{"formula": "Σ9 (7 7 10)/(-1 -1 14)[1-10] asymmetric tilt grain boundary in bcc Ta", "xc": "DFT (r2SCAN)", "remark": "this method missed its lab check; may depend on the cell's size", "σ_GB (grain boundary energy) [J/m²]": 1.433, "excess volume per unit area [Å]": 0.27}
{"formula": "reaction Al(acac)* → Al* + acac* on Al-terminated θ-CuAl2(001) precovered with 10.9 O per nm²", "case": "1.46 nm² cell, acac: acetylacetonate", "xc": "r²SCAN+rVV10//rev-vdW-DF2", "remark": "the same calculation in rev-vdW-DF2 missed its lab check on clean surfaces' barriers; the layer has a lower arrangement that the search missed; the saddle has no imaginary mode on a rigid slab; the surface itself rearranges; counts from the reactant's rearranged layer; the top may be too high, as its layer is in a higher form than the reactant's; may include a further rebuilding of the surface; the barrier may be too low, as DFT didn't follow the whole path", "ΔE_TS relative to the clean surface (gas-phase reference for both) [eV]": 0.30}